La6IrP2S3 (C2/m); r²SCAN+rVV10; average interband ε₂ between 800 and 2500 nm 15